First-principles data

Within PET-OMAD-S (machine-learned potential), Mg on the Ga site (Mg_Ga) (next to 1 As and 3 Sb) in trigonal Ga3AsSb2 in P3m1, No. 156 (1 in 12) is found to have a substitution energy of 0.43 eV.